DFT results

monoclinic Hg3BiSbS2Cl8 (space group Cm)
functional: PBEsol+D3(BJ)
remark: doubtful: it includes the strain energy of another functional's geometry
ΔH_mix relative to Hg3Bi2S2Cl8 (C2/m) and Hg3Sb2S2Cl8 (C2/m): -0.083 meV per atom